Simulation summary

We ran a collision-limit estimate on r²SCAN-D4//PBE0-D3(BJ) on the gas-phase reaction TeMePh → TeMe + Ph (remark: not checked against measurements; spin-orbit coupling is treated only roughly) and found that its maximum possible log10 k∞ at 200 °C, k∞ in s⁻¹ is -8.5, its maximum possible log10 k∞ at 300 °C, k∞ in s⁻¹ is -3.9 and its maximum possible log10 k∞ at 400 °C, k∞ in s⁻¹ is -0.6. We ran ωB97M-V//ωB97X-D3(BJ) on the BH + NH2⁺ product channel in the gas-phase dissociation of BH(NH2)⁺ (remark: not checked against measurements) and found that its E_diss at 0 K is 9.34 eV. When As4CaRh6 (P-6m2) (crystal structure from r2SCAN) is calculated with r²SCAN with spin–orbit coupling, the a-axis ρ₀λ figure of merit in the constant-mean-free-path approximation is 19.2 ×10⁻¹⁶ Ω m², the ρ₀λ product along c (constant mean free path approximation) is 20.0 ×10⁻¹⁶ Ω m² and the resistivity × mean free path (constant MFP, based on direction-averaged conductivity) is 19.5 ×10⁻¹⁶ Ω m². When MoO(NH3)* → MoO(NH2)* + H* on the Mo/N-terminated β-Mo2N(001) surface is calculated with RPBE//rev-vdW-DF2, the barrier height from the adsorbed reactant to the transition state is 0.64 eV. We ran hybrid DFT (HSE06) on B_Al in Al7GaN8 (Cm) (ordered alloy, Wyckoff position 4b coordinated by 4 N atoms at 1.89 Å on average, using elemental reservoirs) (remark: not checked against measurements) and found that its defect formation energy E^f for a mid-gap Fermi level is 2.42 eV, its energetically most favorable charge state, Fermi level halfway between VBM and CBM is 0.00 e, its defect formation energy ΔHD,q (q = +2, EF = EV) is 2.35 eV and its defect formation energy ΔHD,q (q = 0, EF = EV) is 2.42 eV. We ran ωB97M-V/SMD//B3LYP-D4 with 12 explicit outer waters on the aqueous equilibrium [VF5(H2O)]²⁻ + F⁻ ⇌ [VF6]³⁻ + H2O (remark: this method missed its lab check; the method's mean absolute error on like measurements is 1.8 log units) and found that its common logarithm of the equilibrium binding constant at 25 °C is -3.7 and its standard reaction free energy ΔG° at 25 °C is 21.1 kJ mol⁻¹. We ran one-shot HSE06 on r²SCAN+rVV10 orbitals and geometries on a free-standing (101) film of 2 cation layers cut from tetragonal (P42/nmc) Hf0.5Zr0.5O2 (indexed on a 3.6 × 3.6 × 5.2 Å cell, Hf and Zr in alternate planes, with 4 H2O taken up on each face per 45 Å² cell) (remark: not checked against measurements; sensitive to the arrangement of H) and found that its ΔIP vs. bare film (bulk VBM reference, mean of both surfaces) is -1.72 eV. When Rh/Rh(111), single adatom at a B-type step with alternating Rh and Ag edge atoms is calculated with transition-state theory on RPBE with PBEsol's prefactor (remark: the same calculation in r2SCAN+rVV10 missed its lab check on barriers; the adatom is metastable, as it's lower once it enters or rearranges the surface; the added element's arrangement is assumed), the terrace diffusion hop rate per path at 25 °C is 4.9e+08 s⁻¹, the terrace diffusion hop rate per path at 100 °C is 2.6e+09 s⁻¹, the terrace diffusion hop rate per path at 250 °C is 1.8e+10 s⁻¹ and the terrace diffusion hop rate per path at 400 °C is 5.1e+10 s⁻¹.